When the gas-phase reaction Hf(vinyl)Cl3 → HfCl3 + vinyl is calculated with ωB97M-V//PBE0-D3(BJ) (remark: not checked against measurements), the bond dissociation enthalpy at 298 K is 355.6 kJ/mol, the Gibbs energy change on reaction at 298 K and 1 bar is 307 kJ/mol, the Gibbs energy change on reaction at 500 K and 1 bar is 274 kJ/mol and the Gibbs energy change on reaction at 700 K and 1 bar is 241 kJ/mol.